Computed values

r2SCAN on r2SCAN+rVV10 geometries run on bare Si(111), with adatoms and rest atoms (2×2), surface Si atom (bonded to 4 Si; 1.8 Å below the surface's top heavy atom; one of 9 alike) (remark: the real surface's full reconstruction is left out) finished: atoms-in-molecules (AIM) charge on Si in the ground state = 0.09 e, final-state Bader charge of Si, including the core-hole charge = -1.25 e